We ran r²SCAN+rVV10 on an unsupported 8-cation-layer (110) slab cleaved from ferroelectric o-HfO2 (Pca21) (polar axis along c, 2 H2O adsorbed on each surface per 36 Å² cell) (remark: not checked against measurements) and found that its cation layer 1 effective coordination number (layers numbered from the surface, mean of top and bottom) is 6.1, its cation layer 2 effective coordination number (layers numbered from the surface, mean of top and bottom) is 6.6, its cation layer 3 effective coordination number (layers numbered from the surface, mean of top and bottom) is 6.8 and its cation layer 4 effective coordination number (layers numbered from the surface, mean of top and bottom) is 6.8.
We ran r²SCAN+rVV10 on a free-standing θ-Al2O3(100) slab (C2/m) with 6 cation layers (indexed on a 11.8 × 2.9 × 5.6 Å cell, 2×1 cell, with 2 × (O replaced by NH) on each face per 33 Å² cell) (remark: not checked against measurements) and found that its cation layer 1 effective coordination number (layers numbered from the surface, mean of top and bottom) is 4.5, its cation layer 2 effective coordination number (layers numbered from the surface, mean of top and bottom) is 4.9 and its cation layer 3 effective coordination number (layers numbered from the surface, mean of top and bottom) is 4.9.
When a free-standing (100) film of 5 cation layers cut from rutile (P42/mnm) TiO2 (bare) is calculated with r²SCAN+rVV10 (remark: not checked against measurements), the cation layer 1 effective coordination number (layers numbered from the surface, mean of top and bottom) is 4.5, the cation layer 2 effective coordination number (layers numbered from the surface, mean of top and bottom) is 5.8 and the cation layer 3 effective coordination number (layers numbered from the surface, mean of top and bottom) is 5.9.
We ran r²SCAN+rVV10 on a free-standing ZrO2 slab (parent phase: tetragonal P42/nmc, orientation: (100), cation layers: 16) (hkl relative to a 3.6 Å × 3.6 Å × 5.2 Å cell, unpassivated) (remark: not checked against measurements) and found that its cation layer 1 effective coordination number (layers numbered from the surface, mean of top and bottom) is 5.6, its cation layer 2 effective coordination number (layers numbered from the surface, mean of top and bottom) is 6.6, its cation layer 3 effective coordination number (layers numbered from the surface, mean of top and bottom) is 6.0, its cation layer 4 effective coordination number (layers numbered from the surface, mean of top and bottom) is 6.7, its cation layer 5 effective coordination number (layers numbered from the surface, mean of top and bottom) is 6.4 and its cation layer 6 effective coordination number (layers numbered from the surface, mean of top and bottom) is 6.7.
When a wurtzite ZnO (0001) slab model (space group P63mc, 7 cation layers, no substrate) (pristine surface) is calculated with r²SCAN+rVV10 (remark: not checked against measurements), the effective co-ordination number of cation layer 1, counting inwards from the face with positive bound polarisation charge is 3.0, the effective co-ordination number of cation layer 2, counting inwards from the face with positive bound polarisation charge is 3.8, the effective co-ordination number of cation layer 3, counting inwards from the face with positive bound polarisation charge is 3.9, the effective co-ordination number of cation layer 4, counting inwards from the face with positive bound polarisation charge is 3.9, the effective co-ordination number of cation layer 5, counting inwards from the face with positive bound polarisation charge is 3.9 and the effective co-ordination number of cation layer 6, counting inwards from the face with positive bound polarisation charge is 3.9.
When a free-standing (10-10) film of 6 cation layers cut from wurtzite (P63mc) GaN (2×1 cell, with 5 H2O taken up on each face per 33 Å² cell) is calculated with r²SCAN+rVV10 (remark: not checked against measurements), the cation layer 1 effective coordination number (layers numbered from the surface, mean of top and bottom) is 4.0, the cation layer 2 effective coordination number (layers numbered from the surface, mean of top and bottom) is 4.0 and the cation layer 3 effective coordination number (layers numbered from the surface, mean of top and bottom) is 4.0.
When a free-standing (100) slab of antipolar orthorhombic (Pbca) Hf0.5Zr0.5O2 with 3 cation layers (indexed with a = 10.0 Å, b = 5.2 Å, c = 5.1 Å, alternating Hf/Zr layers, no adsorbates) is calculated with r²SCAN+rVV10 (remark: not checked against measurements; it may have no barrier to the lower form; only metastable), the effective coordination number (ECN) in cation layer 1, counting from the face with higher E_vac is 4.3, the effective coordination number (ECN) in cation layer 2, counting from the face with higher E_vac is 6.7 and the effective coordination number (ECN) in cation layer 3, counting from the face with higher E_vac is 5.3.
When a Pbcn SnO2 (110) slab model (α-PbO2 prototype, 3 cation layers, no substrate) (hkl relative to a 4.7 Å × 5.7 Å × 5.2 Å cell, unpassivated) is calculated with r²SCAN+rVV10 (remark: not checked against measurements), the cation layer 1 effective coordination number (layers numbered from the surface, mean of top and bottom) is 5.4 and the cation layer 2 effective coordination number (layers numbered from the surface, mean of top and bottom) is 6.0.
When a wurtzite AlN (10-10) slab model (space group P63mc, 2 cation layers, no substrate) (pristine surface) is calculated with r²SCAN+rVV10 (remark: not checked against measurements; it may have no barrier to the lower form; only metastable), the cation layer 1 effective coordination number (layers numbered from the surface, mean of top and bottom) is 3.3.